[r²SCAN] TaN (tantalum mononitride) in P6̄m2, Pd diffusion via vacancies, N-site substitutional–vacancy pair, vacancy also on the N site: Bader charge of Pd (at the transition state) = -0.90 e, magnetic moment of Pd (at the transition state) = 0.04 μB, relaxation volume (at the transition state) = 17.6 Å³, shortest Pd-N distance (at the transition state) = 2.06 Å, shortest Pd-Ta distance (at the transition state) = 2.35 Å
[r²SCAN] W₂C (tungsten semicarbide) in P3̄1m, interstitial Pd diffusion: Bader charge of Pd (at the transition state) = -0.50 e, magnetic moment of Pd (at the transition state) = 0 μB, relaxation volume (at the transition state) = 15.8 Å³, shortest Pd-C distance (at the transition state) = 2.30 Å, shortest Pd-W distance (at the transition state) = 2.38 Å
[r²SCAN] Ru₂Al₃ in I4/mmm, Pd diffusion via vacancies, Ru-site substitutional–vacancy pair, vacancy also on the Ru site: Bader charge of Pd (at the transition state) = -2.10 e, magnetic moment of Pd (at the transition state) = 0 μB, relaxation volume (at the transition state) = 5.3 Å³, shortest Pd-Al distance (at the transition state) = 2.54 Å, shortest Pd-Ru distance (at the transition state) = 2.99 Å
[r²SCAN] CoSi2 in Fm-3m, Pd on Co's site: Bader charge of Pd = -1.46 e, magnetic moment of Pd = 0 μB, shortest Pd-Si distance = 2.45 Å